adsorbed TaF5 on ε-TaN(10-11) (N termination) / rev-vdW-DF2 (remark: this method missed its lab check; some starts fell apart, so it may be short-lived) / adsorption energy (negative values indicate binding) -3.34 eV / E_form (ref. Ta(s), HF(g), H2(g)) -8.66 eV
Mo(NMe2)4 adsorbed on Si0.5Ge0.5(100)-(2×1), with one H on each dimer atom, adsorbed without dissociation, 0.82/nm² / r²SCAN+rVV10 (remark: not checked against measurements; the gap nearly closes, so it's sensitive to the cell and method; one random arrangement of the alloy) / E_ads (negative for stable adsorption) -0.73 eV
pyridine adsorbed on a free monolayer of MoS2, coverage 0.72 per nm², intact / HSE06-D3//r²SCAN+rVV10 (remark: not checked against measurements) / E_ads (negative for stable adsorption) -0.65 eV
TiCl4 adsorbed on chlorinated α-Al2O3(0001), with 5.1 terminal Cl and 5.1 bridging OH per nm², coverage 0.73 per nm², intact / HSE06-D3//r²SCAN+rVV10 (remark: not checked against measurements) / E_ads (negative for stable adsorption) -0.37 eV
AlH2F adsorbed on the Rh (111) facet / rev-vdW-DF2 (remark: this method missed its lab check; a bond is so stretched that an adsorbate may be little more than its pieces) / adsorption energy (negative values indicate binding) -3.57 eV / E_form (ref. Al(s), HF(g), H2(g)) -4.01 eV
SiH3(NMe2) adsorbed on bare monoclinic ZrO2(-111), adsorbed without dissociation, 0.75/nm² / rev-vdW-DF2//r²SCAN+rVV10 (remark: not checked against measurements) / E_ads (negative for stable adsorption) -1.36 eV
CH3F adsorbed on Al-terminated RuAl(100) / RPBE//rev-vdW-DF2 (remark: the same calculation in rev-vdW-DF2 missed its lab check) / adsorption energy (negative values indicate binding) 0.04 eV / formation energy taking CH4(g), HF(g) and H2(g) as reference states 1.25 eV
O2 adsorbed on Ru(0001) precovered with 1.3 dmbd per nm², 1.59 nm² cell, dmbd: 2,3-dimethylbutadiene / rev-vdW-DF2 (remark: this method missed its lab check on clean surfaces; an adsorbed state may be short-lived) / adsorption energy (negative values indicate binding) -2.32 eV
Al(CH3)3 adsorbed on Al-terminated θ-CuAl2(001) precovered with 2.2 dmap per nm², 1.83 nm² cell, dmap: 1-dimethylamino-2-propoxide / r²SCAN+rVV10//rev-vdW-DF2 (remark: the same calculation in rev-vdW-DF2 missed its lab check on clean surfaces; the surface itself rearranges) / adsorption energy (negative values indicate binding) -1.28 eV
ZnMe2 adsorbed on α-quartz SiO2(0001) with 9.7 geminal silanols per nm², adsorbed without dissociation, 0.70/nm² / RPBE-D3//r²SCAN+rVV10 (remark: the same calculation in r2SCAN+rVV10 missed its lab check) / E_ads (negative for stable adsorption) -0.36 eV
Si2Cl6 adsorbed on bare Si(100), with buckled dimers (p(2×2)), coverage 0.85 per nm², intact / RPBE-D3//r²SCAN+rVV10 (remark: the same calculation in r2SCAN+rVV10 missed its lab check; at best metastable, as a reacted form is lower in r2SCAN+rVV10) / E_ads (negative for stable adsorption) -0.88 eV
Mo(NMe2)4 adsorbed on amorphous Si3N4 with 4.3 NH2 and 4.3 NH per nm², adsorbed without dissociation, 0.86/nm² / ωB97M-V//r²SCAN+rVV10 (remark: not checked against measurements; partly dissociated, with a bond stretched by over 18%; one small patch, and a learned potential made the glass; the surface is metastable, as it has a lower form; a bond of the surface opens) / E_ads (negative for stable adsorption) -1.36 eV
H2 adsorbate on a hydroxylated monoclinic HfO2(-111) surface with terminal and bridging OH coverages of 2.3 and 2.3 per nm², respectively, adsorbed without dissociation, 0.76/nm² / HSE06-D3//r²SCAN+rVV10 (remark: not checked against measurements) / E_ads (negative for stable adsorption) -0.20 eV
SiH2Br2* on Si-terminated t-WSi2(112) / optB88-vdW//rev-vdW-DF2 (remark: the same calculation in rev-vdW-DF2 missed its lab check) / adsorption energy (negative values indicate binding) -0.54 eV / formation energy taking HBr(g), SiH4(g) and H2(g) as reference states -2.11 eV
MoOI adsorbed on tetragonal MoSi2(110) with mixed Mo/Si termination / optB88-vdW//rev-vdW-DF2 (remark: the same calculation in rev-vdW-DF2 missed its lab check) / adsorption energy (negative values indicate binding) -5.57 eV / reaction energy to form it from solid molybdenum and gaseous HI, H2O and H2 -2.42 eV
C6H6 adsorbed on the Mo (321) facet / optB88-vdW//rev-vdW-DF2 (remark: the same calculation in rev-vdW-DF2 missed its lab check) / adsorption energy (negative values indicate binding) -2.26 eV / E_f (vs. CH4(g), H2(g)) 4.01 eV